DFT results

compound; space group; system; theory; remark; maximum local spin moment [μ_B]
ZnCoO₂; R3̄m; starting from the R3̄m structure; DFT-r2SCAN; not the ground state; 2.663